With r2SCAN + SOC, we obtain for La2ZnNiO6 in C2/m a valence spin splitting of 0.00 meV, a valence spin splitting coefficient α of 0.00 eV Å, a conduction spin splitting of 0.00 meV and a conduction spin splitting coefficient α of 0.00 eV Å.
Calculations on Cs1 Rb1 S3 Sn1 in C2/m with r2SCAN + SOC yield a valence spin splitting of 0.00 meV, a valence spin splitting coefficient α of 0.00 eV Å, a conduction spin splitting of 0.00 meV and a conduction spin splitting coefficient α of 0.00 eV Å.
Calculations on H3 K5 O14 S5 in C2/m with r2SCAN + SOC yield a valence spin splitting of 0.00 meV, a valence spin splitting coefficient α of 0.00 eV Å, a conduction spin splitting of 0.00 meV and a conduction spin splitting coefficient α of 0.00 eV Å.
With r2SCAN + SOC, we obtain for O12 Pb1 Rb2 Te3 in R$\bar{3}$m a valence spin splitting of 0.00 meV, a valence spin splitting coefficient α of 0.00 eV Å, a conduction spin splitting of 0.00 meV and a conduction spin splitting coefficient α of 0.00 eV Å.
Calculations on Ac4N2Te2Se in C2/m with r2SCAN + SOC yield a valence spin splitting of 0.00 meV, a valence spin splitting coefficient α of 0.00 eV Å, a conduction spin splitting of 0.00 meV and a conduction spin splitting coefficient α of 0.00 eV Å.
Calculations on Ge2SeS3 in Cm with r2SCAN + SOC yield a valence spin splitting of 5 meV and a conduction spin splitting of 0.00 meV.
Calculations on F4 In1 Sn1 in P$\bar{1}$ with r2SCAN + SOC yield a valence spin splitting of 0.00 meV, a valence spin splitting coefficient α of 0.00 eV Å, a conduction spin splitting of 0.00 meV and a conduction spin splitting coefficient α of 0.00 eV Å.
With r2SCAN + SOC, we obtain for BaZrN2 in I-42d a valence spin splitting of 0.00 meV and a conduction spin splitting of 14 meV.